With r²SCAN, we obtain for an O atom (bonded to 3 In; to 4 In without the defect; 2.82 Å from the defect) at an O vacancy holding one H (charge +1; as H on metal; the missing O was bonded to 3 In; nearest metals In at 2.0 Å, In at 2.2 Å, In at 2.5 Å, In at 3.2 Å and In at 3.7 Å) in non-crystalline In2O3 (remark: not checked against measurements; a learned potential made the glass; without the cell's charged background, about 0.2 eV higher per unit of positive charge; with the core hole its sign may differ) an initial-state O 1s core-level shift (CLS) from the mean O binding energy in the defect-free film of 0.06 eV and an initial-state chemical shift of the O 1s XPS binding energy from the same atom's defect-free value of -0.02 eV.